Calculated properties

4H-SiC(0001), with one OH on each top Si atom, reaction OH* + aniline → NHPh* + H2O, 0.98 nm² cell, gas at 10 Pa by transition-state theory on optB88-vdW//r²SCAN+rVV10 (remark: r2SCAN+rVV10 missed its lab check on sticking probabilities; a higher saddle may lie on the way; an unconfirmed saddle; on the hexagonally stacked one of this polytype's two terraces; with estimated vibrations) → log10 of the net rate per site in s⁻¹, ignoring competing reactions (150 °C) -33.1, log10 of the net rate per site in s⁻¹, ignoring competing reactions (250 °C) -26.8, log10 of the net rate per site in s⁻¹, ignoring competing reactions (350 °C) -22.5, log10 of the net rate per site in s⁻¹, ignoring competing reactions (450 °C) -19.4
W (110), bare, reaction Hf(NMe2)4 → C8H23HfN4* + H* (by C-H scission; Hf(NMe2)4 = tetrakis(dimethylamido)hafnium) at a full inhibitor layer of acetylacetone (enol) (bound by Hacac → C5H7O2* + ½ H2; 2.7 per nm²), less one molecule per cell,, surface cell area 1.48 nm², p = 10 Pa by transition-state theory on rev-vdW-DF2//r²SCAN+rVV10 (remark: not checked against measurements; assumes that the H is carried off; with estimated vibrations) → log10 of the net rate per site in s⁻¹, ignoring competing reactions (150 °C) -1.5, log10 of the net rate per site in s⁻¹, ignoring competing reactions (250 °C) -2.5, log10 of the net rate per site in s⁻¹, ignoring competing reactions (350 °C) -3.2
Ru (0001), bare, reaction [C2H5O]* + Ru(dmbd)(CO)3 → [C2H5O]Ru(dmbd)(CO)2* + CO (Ru(dmbd)(CO)3 = tricarbonyl(2,3-dimethylbutadiene)ruthenium) at a full inhibitor layer of ethanol (bound by EtOH → C2H5O* + ½ H2; 5.7 per nm²), less one molecule per cell,, surface cell area 1.57 nm², p = 10 Pa by transition-state theory on optB88-vdW//r²SCAN+rVV10 (remark: not checked against measurements; from a constrained structure, not a true saddle; the top may be a constrained point on the way into the layer; with estimated vibrations) → log10 of the net rate per site in s⁻¹, ignoring competing reactions (150 °C) -11.3, log10 of the net rate per site in s⁻¹, ignoring competing reactions (250 °C) -9.7, log10 of the net rate per site in s⁻¹, ignoring competing reactions (350 °C) -8.5
bare TiN(100), reaction RuO4 → RuO3* + O* at a full inhibitor layer of isopropanol (bound by iPrOH → C3H7O* + ½ H2; 5.0 per nm²), 1.78 nm² cell, gas at 10 Pa by transition-state theory on r²SCAN+rVV10 (remark: not checked against measurements; from a constrained structure, not a true saddle; its electronic state is in doubt; other bonds change too; the product can fall back, so it assumes a further step that takes 1 s; with estimated vibrations) → log10 of the net rate per site in s⁻¹, ignoring competing reactions (150 °C) -7.5, log10 of the net rate per site in s⁻¹, ignoring competing reactions (250 °C) -5.9, log10 of the net rate per site in s⁻¹, ignoring competing reactions (350 °C) -4.8
a-SiO2 with a surface OH coverage of 4.1 per nm², reaction O-[C5H13O2Si]* + Mo(NtBu)2(NMe2)2 → O-Mo(NtBu)2(NMe2)* + [C5H13O2Si]NMe2 (Mo(NtBu)2(NMe2)2 = bis(tert-butylimido)bis(dimethylamido)molybdenum) at a full inhibitor layer of trimethoxy(propyl)silane (bound by Si(nPr)(OMe)3 + H* → SiC5H13O2* + CH4O; 2.8 per nm²), less one molecule per cell,, surface cell area 1.45 nm², p = 10 Pa by transition-state theory on r²SCAN+rVV10 (remark: not checked against measurements; an unconfirmed saddle; one patch of a glass that a learned potential made; the separated products may be too high; the slab has a lower form; with estimated vibrations) → log10 of the net rate per site in s⁻¹, ignoring competing reactions (150 °C) -22.7, log10 of the net rate per site in s⁻¹, ignoring competing reactions (250 °C) -19.5, log10 of the net rate per site in s⁻¹, ignoring competing reactions (350 °C) -17.3
a-Ta2O5 with a surface OH coverage of 4.7 per nm², reaction [C4H9O3P]H* + HfCl4 → [C4H9O3P]HfCl3* + HCl at a full inhibitor layer of butylphosphonic acid (bound by BuPO3H2 + OH* → PC4H10O3* + H2O; 4.7 per nm²), surface cell area 1.27 nm², p = 10 Pa by transition-state theory on optB88-vdW//r²SCAN+rVV10 (remark: not checked against measurements; one patch of a glass that a learned potential made; the slab has a lower form; with estimated vibrations) → log10 of the net rate per site in s⁻¹, ignoring competing reactions (150 °C) -5.5, log10 of the net rate per site in s⁻¹, ignoring competing reactions (250 °C) -4.7, log10 of the net rate per site in s⁻¹, ignoring competing reactions (350 °C) -4.1
Cu (111), bare, reaction SiMe3(NHSiMe3) → SiMe3* + NHSiMe3* (SiMe3(NHSiMe3) = hexamethyldisilazane), surface cell area 0.88 nm², p = 10 Pa by transition-state theory on rev-vdW-DF2//r²SCAN+rVV10 (remark: this method missed its lab check on sticking probabilities; crowded by its periodic images; the product can fall back, so it assumes a further step that takes 1 s; with estimated vibrations) → log10 of the net rate per site in s⁻¹, ignoring competing reactions (150 °C) -14.8, log10 of the net rate per site in s⁻¹, ignoring competing reactions (250 °C) -12.7, log10 of the net rate per site in s⁻¹, ignoring competing reactions (350 °C) -12.7, log10 of the net rate per site in s⁻¹, ignoring competing reactions (450 °C) -12.9
amorphous Al2O3 with 7.2 OH per nm², reaction HfCp(OMe)3 → Hf(C5H5)(OMe)2* + OMe* (HfCp(OMe)3 = (cyclopentadienyl)trimethoxohafnium), 1.11 nm² cell, gas at 10 Pa by transition-state theory on optB88-vdW//r²SCAN+rVV10 (remark: r2SCAN+rVV10 missed its lab check on sticking probabilities; a lower path may exist; crowded by its periodic images; one patch of a glass that a learned potential made; the product can fall back, so it assumes a further step that takes 1 s; the slab has a lower form; with estimated vibrations) → log10 of the net rate per site in s⁻¹, ignoring competing reactions (150 °C) -4.0, log10 of the net rate per site in s⁻¹, ignoring competing reactions (250 °C) -4.1, log10 of the net rate per site in s⁻¹, ignoring competing reactions (350 °C) -6.5, log10 of the net rate per site in s⁻¹, ignoring competing reactions (450 °C) -8.2